Calculated properties

AuCa2As (space group Fm-3m, no. 225), (110) in-plane biaxial strain of +3% / GGA-PBE / E(ε) − E(0) 12.00 meV/atom / ⟨σ_∥⟩ (tension positive) 2.498 GPa
Sr5Bi3 (space group P63/mcm), +0.75% uniaxial strain along [1-100] / PET-OMAD-S (machine-learned potential) / E(ε) − E(0) 0.408 meV/atom / stress along the uniaxial loading direction (positive for tension) 0.456 GPa
indium arsenide, -1% axial strain in the [111] direction / GGA-PBE / E(ε) − E(0) 0.678 meV/atom / stress along the uniaxial loading direction (positive for tension) -0.763 GPa
cubic LAO, +3% axial strain in the [110] direction / CHGNet 0.3.0+D3(BJ) (machine-learned potential) / E(ε) − E(0) 7.968 meV/atom / stress along the uniaxial loading direction (positive for tension) 7.728 GPa
InTl2GaSe4 (space group P2/m), +1.5% biaxial strain in the (001) plane, other dimensions held / GGA-PBEsol / E(ε) − E(0) 3.509 meV/atom / ⟨σ_∥⟩ (tension positive) 1.597 GPa
PbSnCaCl6 (space group P312, no. 149), +2.4% biaxial (0001) strain at constant perpendicular cell length / PET-OMat-S (machine-learned potential) / E(ε) − E(0) 7.183 meV/atom / ⟨σ_∥⟩ (tension positive) 1.477 GPa
anatase-type zirconium dioxide, [001] axis strained by -2.25%, remaining dimensions unchanged / rigid-ion Morse (force field) / E(ε) − E(0) 5.169 meV/atom / stress along the uniaxial loading direction (positive for tension) -5.194 GPa
ordered Hf0.5Ti0.5O2 (space group C2, no. 5), +2% biaxial (001) strain at constant perpendicular cell length / PET-OMat-S (machine-learned potential) / E(ε) − E(0) 10.58 meV/atom / ⟨σ_∥⟩ (tension positive) 6.097 GPa
tetragonal rutile tin dioxide, +2% biaxial (001) strain at constant perpendicular cell length / rigid-ion Morse (force field) / E(ε) − E(0) 13.76 meV/atom / ⟨σ_∥⟩ (tension positive) 8.751 GPa
boron nitride, 2D slab, +2.4% uniaxial strain along the shortest lattice vector / non-SCC DFTB+LJ (tight binding) / E(ε) − E(0) 12.99 meV/atom / uniaxial stress (tension positive) 6.146 N/m
2H-molybdenum ditelluride, (0001) in-plane biaxial strain of +4.5% / DFT-LDA / E(ε) − E(0) 45.39 meV/atom / ⟨σ_∥⟩ (tension positive) 6.394 GPa
ordered Hf0.5Zr0.25Ti0.25O2 (space group I-42m, no. 121), (001) in-plane biaxial strain of +3% / MACE-MPA-0 (machine-learned potential) / E(ε) − E(0) 30.83 meV/atom / ⟨σ_∥⟩ (tension positive) 14.13 GPa
LaZnKH6 (space group P3m1, no. 156), applied [0001]–[1-100] shear of +4.5% / GGA-PBEsol / E(ε) − E(0) 2.537 meV/atom / shear stress 1.632 GPa
TlSe-type thallium indium disulfide, applied [001]–[100] shear of +3% / GGA-PBEsol / E(ε) − E(0) 0.750 meV/atom / shear stress 0.327 GPa
pyrite-type ruthenium disulfide, [111] axis strained by -4.5%, remaining dimensions unchanged / PET-OMAD-S (machine-learned potential) / E(ε) − E(0) 29.74 meV/atom / stress along the uniaxial loading direction (positive for tension) -15.26 GPa
NiFeO2 (space group C2/m, no. 12), (100) in-plane biaxial strain of +1% / MACE-MPA-0 (machine-learned potential) (remark: doubtful) / E(ε) − E(0) 1.825 meV/atom / ⟨σ_∥⟩ (tension positive) 2.851 GPa
ordered BaZr0.5Ti0.5O3 (space group P4/mmm, no. 123), (001) in-plane biaxial strain of +2% / rigid-ion Morse (force field) / E(ε) − E(0) 10.72 meV/atom / ⟨σ_∥⟩ (tension positive) 5.979 GPa
Al2GeSiO7 (space group Cm, no. 8), (001) in-plane biaxial strain of +1% / GGA-PBE / E(ε) − E(0) 1.614 meV/atom / ⟨σ_∥⟩ (tension positive) 2.372 GPa
ZrNbO4 (space group P-4m2, no. 115), (001) in-plane biaxial strain of -1.2% / SevenNet-0 (machine-learned potential) / E(ε) − E(0) 4.123 meV/atom / ⟨σ_∥⟩ (tension positive) -4.860 GPa
pyrolusite (manganese dioxide), (001) in-plane biaxial strain of -1% / PET-OMat-S (machine-learned potential) / E(ε) − E(0) 2.080 meV/atom / ⟨σ_∥⟩ (tension positive) -3.473 GPa
Sn2ZrTiO6 (space group Pmm2), +1.5% uniaxial strain along [010] / GGA-PBEsol / E(ε) − E(0) 1.261 meV/atom / stress along the uniaxial loading direction (positive for tension) 2.088 GPa
δ-molybdenum mononitride (space group P6_3mc, no. 186), -1.5% axial strain in the [0001] direction / MACE-MPA-0 (machine-learned potential) / E(ε) − E(0) 4.169 meV/atom / stress along the uniaxial loading direction (positive for tension) -8.746 GPa
SnGa (space group Imm2, no. 44), +2% biaxial (001) strain at constant perpendicular cell length / SevenNet-l3i5 (machine-learned potential) (remark: doubtful: it relaxed to a cell whose proportions differ from the given one's by over 8%) / E(ε) − E(0) 5.286 meV/atom / ⟨σ_∥⟩ (tension positive) 1.699 GPa
ordered In0.5GaAl0.5O3 (space group R3, no. 146), (0001) in-plane biaxial strain of -0.5% / GGA-PBE / E(ε) − E(0) 0.771 meV/atom / ⟨σ_∥⟩ (tension positive) -2.081 GPa